Simulation summary

crystal  symmetry  theory  computed difference between the lowest direct and fundamental band gaps (E_dir − Eg) in DD-RSH-CAM [eV]
KBaCl3  P3m1  DD-RSH-CAM with spin-orbit coupling  0.12